PdWP₂ (space group P6₃/mmc, no. 194), S on the P site, site fraction 1/16 | r²SCAN | density of electronic states g(E) within roughly 0.4 eV on either side of the Fermi level: 0.269 states/eV per atom
BaSrMn2O5 (space group P4/mmm), Ni substituting for Mn, 1 in 8 | r²SCAN (remark: not the ground state) | density of electronic states g(E) within roughly 0.4 eV on either side of the Fermi level: 0.182 states/eV per atom | spin polarization P close to the Fermi level: 75.40 % | total magnetic moment per cell: 28.99 Bohr magnetons | largest local magnetic moment (spin contribution): 3.402 Bohr magnetons
Ca2Co4Ge3P (space group P4mm), neutral Co vacancy (next to 4 Ge), 40-atom cell | vdW-DF-C09 | density of electronic states g(E) within roughly 0.4 eV on either side of the Fermi level: 0.642 states/eV per atom | spin polarization P close to the Fermi level: 5.52 % | total magnetic moment per cell: 2.26 Bohr magnetons | largest local magnetic moment (spin contribution): 0.308 Bohr magnetons
Pd6CuBi (space group P4/mmm), Pb substituting for Bi, 1 in 4 | BLYP | density of electronic states g(E) within roughly 0.4 eV on either side of the Fermi level: 0.900 states/eV per atom